Formula & Space group & Case & Functional & Voronoi spin population of the atom [electrons] \\
\hline
monoclinic HfO2 & P21/c & Lu on Hf's site next to Ti on Hf's site, charge +2, spin 3/2, about C1 symmetry, nucleus: Lu with 7 O at 2.14 to 2.29 Å, part of the defect, 3.89 Å from the atom with the most spin & DD-PBE0 on HSE06 geometries & -0.004 \\
4H-SiC & P6$_3$mc & point defect Mo$_{i}$, 4H polytype, charge +1, spin 1/2, about C3v symmetry, nucleus: Si with 4 C at 1.83 to 1.88 Å, 3.99 Å from the atom with the most spin, mean of 3 alike & DD-PBE0 on HSE06 geometries & 0.005 \\